We ran r²SCAN on a Si dangling bond with N_3 back-bonding and an added F, near the Si$_3$N$_4$/Al$_{0.25}$Ga$_{0.75}$N interface on the polar faces (5.1 Å from the N-face Al$_{0.25}$Ga$_{0.75}$N (000$\bar{1}$) interface (interface 2) into the amorphous Si$_3$N$_4$) (remark: one site in one model; shallow levels aren't counted; a lower structure may be missing) and found that its stable charge state for E$_F$ from E$_V$ to E$_C$ in Al$_{0.25}$Ga$_{0.75}$N is 0.00 e.